First-principles data

crystal & space group & system & theory & average strain perpendicular to the loading direction [%] \\
\hline
tetragonal HfZrSiGeO$_{8}$ & I$\bar{4}$m2 & +1.5% uniaxial strain along [110] & PBE & -0.527 \\
Na4MgTe2Cl2 & I4/mmm & -1.5% uniaxial strain along [110] & PBE & 0.478 \\
rhombohedral Sn$_{4}$S$_{5}$Se$_{3}$ & R3m & -2.25% uniaxial strain along [1-100] & r2SCAN & 0.538 \\
wurtzite HgS & P63mc & -1.2% uniaxial strain along [11-20] & PBE & 0.426 \\
tetragonal SrCaZr$_{2}$O$_{6}$ & I$\bar{4}$2m & +1% uniaxial strain along [001] & PBEsol & -0.278 \\
trigonal LiSbTe$_{2}$ & P$\bar{3}$m1 & -1% uniaxial strain along [0001] & PBEsol & 0.235 \\
rutile MoO2 & P42/mnm & +1.2% uniaxial strain along [001] & PBE & -0.430 \\
trigonal Ga$_{5}$AlPAs$_{5}$ & P3m1 & +1% uniaxial strain along [1-100] & PBE & -0.207 \\
tetragonal HfCrFe$_{2}$ & P4/mmm & -3.6% uniaxial strain along [001] & PBEsol & 1.295 \\
rhombohedral CoNi$_{4}$Si$_{10}$ & R$\bar{3}$m & -2% uniaxial strain along [0001] & PBE & 0.504 \\
trigonal PbSi$_{7}$C$_{8}$ & P3m1 & -2% uniaxial strain along [0001] & PBE & 0.240 \\
tetragonal copper iron tin selenide (Cu$_{2}$FeSnSe$_{4}$) & I$\bar{4}$2m & -0.5% uniaxial strain along [110] & PBEsol & 0.180 \\
trigonal magnesium germanium nitride (MgGeN$_{2}$) & P3m1 & +3% uniaxial strain along [0001] & r2SCAN & -0.474 \\
trigonal InGa$_{3}$Se$_{2}$S$_{2}$ & P3m1 & +2% uniaxial strain along [11-20] & PBE+D3(BJ) & -0.483 \\
trigonal Zr$_{5}$HfCN$_{5}$ & P3m1 & +1.5% uniaxial strain along [1-100] & PBEsol & -0.391 \\
trigonal SnW$_{2}$MoS$_{8}$ & P3m1 & -1% uniaxial strain along [11-20] & r²SCAN+D3(BJ) & 0.207 \\
ZrO2 & P42/nmc & +1.5% uniaxial strain along [001] & PBEsol & -0.160 \\
α-elemental gallium & - & +2% uniaxial strain along [010] & PBEsol & -0.446 \\
tetragonal lithium manganese arsenate (LiMnAsO$_{4}$) & I$\bar{4}$ & +1.6% uniaxial strain along [001] & PBE & -0.703 \\
Ta3W3N4 & P4mm & +0.75% uniaxial strain along [001] & r2SCAN & -0.163 \\
In2GaAlO6 & P-6m2 & +3% uniaxial strain along [11-20] & LDA & -1.031 \\
tetragonal sodium octafluoroprotactinate (Na$_{3}$PaF$_{8}$) & I4/mmm & +1.2% uniaxial strain along [001] & r2SCAN & -0.206 \\
trigonal YMoSe$_{3}$ & P3m1 & +1.5% uniaxial strain along [11-20] & PBE+D3(BJ) & -0.487 \\
trigonal Zn$_{2}$SeTe & P3m1 & -1.2% uniaxial strain along [0001] & r2SCAN & 0.263 \\
hexagonal Ca$_{2}$Sc$_{2}$CAs$_{2}$ & P$\bar{6}$m2 & +3.6% uniaxial strain along [0001] & PBEsol & -0.901 \\
rhombohedral In$_{3}$GaSb$_{4}$ & R3m & +0.75% uniaxial strain along [0001] & PBE & -0.173 \\
trigonal tellurium & - & +1.6% uniaxial strain along [1-100] & PBEsol & -0.409 \\
tetragonal SnPbGe$_{2}$ & P$\bar{4}$m2 & -2% uniaxial strain along [001] & PBEsol & 0.694 \\
K4CdP2 & R-3m & -0.8% uniaxial strain along [11-20] & r2SCAN & 0.184 \\
tetragonal MnCoPd$_{3}$Ni$_{3}$ & P4mm & -2% uniaxial strain along [001] & PBE & 0.807 \\
rhombohedral InGa$_{4}$P$_{3}$As$_{2}$ & R3m & +2% uniaxial strain along [0001] & PBE & -0.352 \\
trigonal YAl$_{2}$Si$_{2}$ & P$\bar{3}$m1 & +1.2% uniaxial strain along [1-100] & r2SCAN & -0.330 \\